* SrAg$_4$In$_8$ (space group C2/m, No. 12), neutral native In interstitial ($\mathrm{In_{i}}$), vs. pure elements, 26 atoms/cell: r²SCAN formation energy 1.93 eV
* Mo2N3 (space group Cm), (010) surface, 12.8 Å film: r²SCAN surface energy 2.46 J/m²
* Al$_5$NAs$_4$ (010) surface (space group Cm, No. 8), d$_{slab}$ = 5.8 Å: r²SCAN electron affinity 4.67 eV
* Cd$_3$Zn$_5$S$_2$Te$_6$ (space group Cm, No. 8), neutral Cd monovacancy (VCd) (next to 4 Te), 32-atom host supercell: r²SCAN mean outward shift of the defect site's first shell of neighbours -0.262 Å, largest shift of a host atom 0.373 Å
* La$_2$RhAl$_4$Ge$_2$ (space group I4/mmm, No. 139): r²SCAN density of states within about 0.2 eV of the Fermi level 0.428 states/eV per atom
* Ca$_3$Ga$_2$O$_6$ (101) surface (space group I4/mmm, No. 139), d$_{slab}$ = 3.7 Å: HSE12 electron affinity 2.68 eV
* CaSnTeO$_6$ (11-20) surface (space group P312, No. 149), d$_{slab}$ = 5.3 Å: r²SCAN ionization energy 7.28 eV
* ZnAlAsS (space group Cm, No. 8): GGA-PBEsol volume 21.1 Å³ per atom
* CaLa$_2$ZrO$_6$ (10-10) surface (space group R-3, No. 148), d$_{slab}$ = 5.2 Å: GGA-PBEsol calculated band gap 2.95 eV
* ThIrBi (space group F-43m, No. 216): r²SCAN lattice constant a 6.828 Å, density 13.21 g/cm³, mean distance to the nearest neighbour 2.956 Å, shortest distance between two atoms 2.956 Å
* Cs$_3$RbAg$_2$P$_2$ (space group Pm, No. 6), neutral P monovacancy (VP) (9-fold site), vs. pure elements, 32 atoms/cell: HSE (remark: doubtful: it includes the strain energy of another functional's geometry) formation energy 3.03 eV
* Ir$_2$Co, film, in (110) orientation,, around 9 Å thick, {100} surface in the parent cubic setting, substitutional Fe on the outermost Co sites: GGA-PBEsol magnetic moment 0.51 μB per atom
* Ir$_2$Si (space group Pnma, No. 62), Al substituting for Si (AlSi), 1 of 8 replaced: GGA-PBEsol substitution energy -0.03 eV
* rutile SnO$_2$ (101) surface (space group P4$_2$/mnm, No. 136), d$_{slab}$ = 8.0 Å: GGA-PBEsol surface energy 1.58 J/m²
* ZrRhAs (space group F-43m, No. 216), neutral native Rh interstitial ($\mathrm{Rh_{i}}$), 24-atom host supercell: TASK net spin moment of the cell 1 μB, largest spin moment on one atom 0.513 μB
* MgBeZn$_2$Te$_4$ (11-20) surface (space group P3m1, No. 156), d$_{slab}$ = 8.5 Å: HISS electron affinity 2.72 eV
* CaTi$_2$Ga$_4$ (space group I4/mmm, No. 139): r²SCAN volume 17.7 Å³ per atom
* Na$_4$CoO$_4$ (space group P-1, No. 2), Cl substituting for O (ClO) (site 4 of 4), 1 of 16 replaced: RS-DDH (remark: not the ground state) calculated widest gap near the Fermi level 4.025 eV, calculated gap between filled and empty levels 4.025 eV, net spin moment of the cell 19 μB, largest spin moment on one atom 3.203 μB
* Fe$_7$Ni (space group I4/mmm, No. 139): GGA-PBEsol density of states within about 0.4 eV of the Fermi level 1.078 states/eV per atom, spin polarisation near the Fermi level -5.90 %, largest spin moment on one atom 2.469 μB
* HfTi$_2$Se (110) surface (space group Cmcm, No. 63), d$_{slab}$ = 9.9 Å: r²SCAN mean distance to the nearest neighbour 2.589 Å, distance between the film's outermost nuclei 8.755 Å, shortest distance between two atoms 2.468 Å
* Rh$_2$Co$_3$Ni (space group P3m1, No. 156): GGA-PBEsol (remark: without LO-TO splitting) highest zone-center phonon 305 cm⁻¹
* orthorhombic LaFeO$_3$ (space group Pnma, No. 62), Ba substituting for La (BaLa), 1 of 8 replaced: optB88-vdW density of states within about 0.4 eV of the Fermi level 0.570 states/eV per atom, spin polarisation near the Fermi level -53.31 %, net spin moment of the cell 28.15 μB, largest spin moment on one atom 3.121 μB
* Cd$_3$HgSe$_2$Te$_2$ (space group Cmm2, No. 35), S substituting for Te (STe), 1 of 8 replaced: PBEsol+D3 (remark: doubtful: it includes the strain energy of another functional's geometry) substitution energy -0.62 eV
* TiSnS$_4$ (space group Pnc2, No. 30), In substituting for Sn (InSn), 1 of 4 replaced: GGA-PBEsol density of states within about 0.4 eV of the Fermi level 0.366 states/eV per atom